Computed values

reaction 3 MoO2Cl2(g) + 4 CO(g) → Mo(s) + 2 MoOCl3(g) + 4 CO2(g) | RPBE//rev-vdW-DF2 (remark: this method missed its lab check, putting depositions too far uphill) | electronic reaction energy -1.86 eV | reaction free energy with each gas at 1 bar (200 °C) -0.75 eV | reaction free energy with each gas at 1 bar (300 °C) -0.58 eV | reaction free energy with each gas at 1 bar (400 °C) -0.41 eV
conversion of gaseous Rh(CH₂CHCH₂)₃ + 29/3 O₂ into solid rhodium and the gaseous by-products 9 CO₂ + 37/6 H₂ + 4/3 H₂O | r2SCAN+rVV10//rev-vdW-DF2 (remark: this method missed its lab check, putting depositions too far uphill) | electronic reaction energy -38.59 eV | reaction free energy with each gas at 1 bar (200 °C) -42.49 eV | reaction free energy with each gas at 1 bar (300 °C) -43.13 eV | reaction free energy with each gas at 1 bar (400 °C) -43.80 eV
reaction Ru(CH3)Cp(CO)2(g) + CH3CH2OH(g) → Ru(s) + CpH(g) + CH3CHO(g) + 2 CO(g) + CH4(g) | optB88-vdW//rev-vdW-DF2 (remark: this method missed its lab check, putting depositions too far uphill) | electronic reaction energy 1.77 eV | reaction free energy with each gas at 1 bar (200 °C) -0.57 eV | reaction free energy with each gas at 1 bar (300 °C) -1.00 eV | reaction free energy with each gas at 1 bar (400 °C) -1.42 eV
the reaction Ni(CH2CHCH2)Cp(g) + Si2H6(g) → NiSi2(s) + CpH(g) + CH3CHCH2(g) + 2 H2(g) | RPBE//rev-vdW-DF2 (remark: this method missed its lab check, putting depositions too far uphill) | electronic reaction energy -2.17 eV | reaction free energy with each gas at 1 bar (200 °C) -3.20 eV | reaction free energy with each gas at 1 bar (300 °C) -3.43 eV | reaction free energy with each gas at 1 bar (400 °C) -3.65 eV
reaction Ir(C2H4)2Cp(g) + 9 NH3(g) → Ir(s) + 9 HCN(g) + 31/2 H2(g) | r2SCAN+rVV10//rev-vdW-DF2 (remark: this method missed its lab check, putting depositions too far uphill) | electronic reaction energy 20.33 eV | reaction free energy with each gas at 1 bar (200 °C) 7.66 eV | reaction free energy with each gas at 1 bar (300 °C) 5.75 eV | reaction free energy with each gas at 1 bar (400 °C) 3.79 eV